DFT results

clean α-Al₂O₃(0001), surface Al atom (bonded to 3 O, and to Cl of the adsorbate; 0.4 Å above the adsorbate-free surface's top heavy atom; Al-O 1.69 to 1.84 Å, Al-adsorbate Cl 2.28 Å; one of 2 alike) beside the adsorbed product of the step SiCl3* → SiCl2* + Cl* (earlier: Si2Cl6 dissociates at its bond to SiCl3; SiCl3 = trichlorosilyl), coverage = 0.73/nm2; HSE06 ΔSCF on r2SCAN+rVV10 geometries (remark: its lab check passed, but had no case like this; its calibration, in a metal, may not carry over; the product may have lower forms); Al 2p3/2 core ionization energy (relative to the vacuum level of the surface with no adsorbate, calibrated using one experimental peak) 79.50 eV
AlN(0001) with 0.75 F per top-layer Al atom, surface Al atom (bonded to 3 N, and to C of the adsorbate; 1.6 Å below the adsorbate-free surface's top heavy atom) beside reacted InMe3 (split into C2H6In (on Al and F) and CH3 (on Al)), coverage = 1.00/nm2; PBEsol ΔSCF on r2SCAN+rVV10 geometries (remark: its lab check passed, but had no case like this; the slab has an unscreened polarization field; the slab's own field lowers the top's lines by roughly 0.55 eV against the substrate's; its calibration, in a metal, may not carry over; other products may be lower); Al 2p3/2 core ionization energy (relative to the vacuum level of the surface with no adsorbate, calibrated using one experimental peak) 79.03 eV
pristine aluminum (111) substrate, surface Al atom (bonded to 9 Al, and to W of the adsorbate; level with the adsorbate-free surface's top heavy atom; one of 2 alike) beside the adsorbed product of the step WCl5 → WCl4* + Cl*, coverage = 0.91/nm2; PBEsol ΔSCF on r2SCAN+rVV10 geometries (remark: its lab check passed, but had no case like this; the product may have lower forms); Al 2p3/2 BE (vs. E_F, one-point calibration to experiment) 72.51 eV; Al 2p3/2 binding energy shift relative to the substrate peak -0.13 eV